Stillinger-Weber (force field) predicts that rhombohedral ordered Cd0.6Hg0.4S0.4Te0.6 [#160] has an isotropic shear modulus μ (Hill approximation) of 20.86 GPa, a modulus of elasticity (Hill average) of 54.74 GPa, a single-crystal elastic constant C11 of 77.15 GPa, a single-crystal elastic constant C12 of 34.41 GPa, a single-crystal elastic constant C13 of 32.27 GPa and a single-crystal elastic constant C33 of 84.59 GPa.
SevenNet-0 (machine-learned potential) gives cubic Pb4IrCo3Nb4 [#215] an isotropic shear modulus μ (Hill approximation) of 21.31 GPa, a modulus of elasticity (Hill average) of 60.80 GPa, a highest Gamma-point phonon wavenumber of the calculated cell of 203.6 cm⁻¹, a mixing enthalpy with respect to F-43m NbIrPb and F-43m NbCoPb of 16.47 meV per atom, a Poisson's ratio νH in the Hill approximation of 0.427 and a longitudinal wave velocity of the polycrystalline aggregate of 3.848 km/s.
MEAM (force field) predicts that orthorhombic Pt3Ti2 [#63] has an isotropic shear modulus μ (Hill approximation) of 79.04 GPa, a modulus of elasticity (Hill average) of 212.2 GPa, a Poisson's ratio νH in the Hill approximation of 0.342, a longitudinal wave velocity of the polycrystalline aggregate of 4.769 km/s, a transverse sound velocity vt of the polycrystalline aggregate of 2.334 km/s and a ΘD (elastic) of 312.5 K.
PET-OMAD-S (machine-learned potential) predicts that orthorhombic Pd12PtCuVTa [#71] has an isotropic shear modulus μ (Hill approximation) of 77.26 GPa, a modulus of elasticity (Hill average) of 205.9 GPa, a highest Gamma-point phonon wavenumber of the calculated cell of 223.0 cm⁻¹, a mixing enthalpy with respect to I4/mmm V2CuPtPd12 and I4/mmm Ta2CuPtPd12 of 1.670 meV per atom, a Poisson's ratio νH in the Hill approximation of 0.333 and a longitudinal wave velocity of the polycrystalline aggregate of 4.910 km/s.
SevenNet-0 (machine-learned potential) predicts that La2YSc [R3m] has an isotropic shear modulus μ (Hill approximation) of 4.37 GPa, a modulus of elasticity (Hill average) of 12.54 GPa, a single-crystal elastic constant C11 of 35.76 GPa, a single-crystal elastic constant C12 of 29.33 GPa, a single-crystal elastic constant C13 of 29.09 GPa and a single-crystal elastic constant C33 of 47.17 GPa.
When RbBr (NaCl structure, Fm-3m) is measured, the Young's modulus is 16.71 GPa (polycrystal, 298 K, Voigt-Reuss-Hill average of single-crystal constants, from single-crystal elastic constants). When RbBr (rock salt, Fm-3m) is measured, the shear modulus is 6.35 GPa (single crystal, 300 K, Hill average of measured single-crystal constants, ultrasonic pulse). r2SCAN gives rhombohedral RbBr (rubidium bromide) [#160] an isotropic shear modulus μ (Hill approximation) of 6.45 GPa, a modulus of elasticity (Hill average) of 16.74 GPa, a single-crystal elastic constant C11 of 19.43 GPa, a single-crystal elastic constant C12 of 10.01 GPa, a single-crystal elastic constant C13 of 9.76 GPa and a single-crystal elastic constant C33 of 27.08 GPa.
PET-MAD-S 1.6 (machine-learned potential) gives Mo5Al3 [I4/mcm] an isotropic shear modulus μ (Hill approximation) of 110.5 GPa, a modulus of elasticity (Hill average) of 278.5 GPa, a Poisson's ratio νH in the Hill approximation of 0.261, a longitudinal wave velocity of the polycrystalline aggregate of 6.685 km/s, a transverse sound velocity vt of the polycrystalline aggregate of 3.803 km/s and a ΘD (elastic) of 507.7 K.
PET-MAD-S 1.6+D3(BJ) (machine-learned potential) predicts that monoclinic AuBaSbTe3 [#11] has an isotropic shear modulus μ (Hill approximation) of 17.02 GPa, a modulus of elasticity (Hill average) of 43.17 GPa, a Poisson's ratio νH in the Hill approximation of 0.269, a longitudinal wave velocity of the polycrystalline aggregate of 2.763 km/s, a transverse sound velocity vt of the polycrystalline aggregate of 1.554 km/s and a ΘD (elastic) of 160.6 K.
PET-OMAD-S (machine-learned potential) predicts that monoclinic ordered Cd0.8Zn0.2S0.6Se0.4 [#8] has an isotropic shear modulus μ (Hill approximation) of 18.62 GPa, a modulus of elasticity (Hill average) of 50.49 GPa, a Poisson's ratio νH in the Hill approximation of 0.355, a longitudinal wave velocity of the polycrystalline aggregate of 4.012 km/s, a transverse sound velocity vt of the polycrystalline aggregate of 1.900 km/s and a ΘD (elastic) of 218.4 K.
PET-OMat-S (machine-learned potential) predicts that orthorhombic Ru2Mn2ScLuSi4 [#21] has an isotropic shear modulus μ (Hill approximation) of 68.28 GPa, a modulus of elasticity (Hill average) of 177.4 GPa, a highest Gamma-point phonon wavenumber of the calculated cell of 457.6 cm⁻¹, a mixing enthalpy with respect to I-4m2 ScMnRuSi2 and I-4m2 LuMnRuSi2 of 0.924 meV per atom, a Poisson's ratio νH in the Hill approximation of 0.299 and a longitudinal wave velocity of the polycrystalline aggregate of 5.902 km/s.
PET-OMat-S (machine-learned potential) gives Mn2Pd3AgAu5 [Cm] an isotropic shear modulus μ (Hill approximation) of 40.12 GPa, a modulus of elasticity (Hill average) of 109.0 GPa, a highest Gamma-point phonon wavenumber of the calculated cell of 171.2 cm⁻¹, a mixing enthalpy with respect to C2/m Mn2Pd3Au6 and C2/m Mn2Pd3Ag6 of -12.09 meV per atom, a Poisson's ratio νH in the Hill approximation of 0.358 and a longitudinal wave velocity of the polycrystalline aggregate of 3.615 km/s.
PBEsol gives monoclinic Ti3Ba2Se8 [#12] an isotropic shear modulus μ (Hill approximation) of 9.81 GPa, a modulus of elasticity (Hill average) of 27.37 GPa, a Poisson's ratio νH in the Hill approximation of 0.395, a longitudinal wave velocity of the polycrystalline aggregate of 3.397 km/s and a transverse sound velocity vt of the polycrystalline aggregate of 1.414 km/s.
PET-MAD-S 1.6 (machine-learned potential) gives Sc4ZrZn [P4/mmm] an isotropic shear modulus μ (Hill approximation) of 29.09 GPa, a modulus of elasticity (Hill average) of 74.26 GPa, a single-crystal elastic constant C11 of 97.24 GPa, a single-crystal elastic constant C12 of 27.18 GPa, a single-crystal elastic constant C13 of 42.94 GPa and a single-crystal elastic constant C33 of 77.37 GPa.
MACE-MPA-0 (machine-learned potential) predicts that BaAu2GaAl [P4/nmm] has an isotropic shear modulus μ (Hill approximation) of 19.34 GPa, a modulus of elasticity (Hill average) of 52.20 GPa, a single-crystal elastic constant C11 of 96.31 GPa, a single-crystal elastic constant C12 of 31.01 GPa, a single-crystal elastic constant C13 of 46.17 GPa and a single-crystal elastic constant C33 of 80.93 GPa.
BEEF-vdW gives trigonal Sn2Pb3MgSe6 [#156] an isotropic shear modulus μ (Hill approximation) of 25.08 GPa, a modulus of elasticity (Hill average) of 63.70 GPa, a single-crystal elastic constant C11 of 74.05 GPa and a single-crystal elastic constant C12 of 29.55 GPa.
SevenNet-0 (machine-learned potential) predicts that orthorhombic CrW3B4 [#44] has an isotropic shear modulus μ (Hill approximation) of 45.41 GPa, a modulus of elasticity (Hill average) of 128.4 GPa, a Poisson's ratio νH in the Hill approximation of 0.414, a longitudinal wave velocity of the polycrystalline aggregate of 4.843 km/s, a transverse sound velocity vt of the polycrystalline aggregate of 1.858 km/s and a ΘD (elastic) of 289.2 K.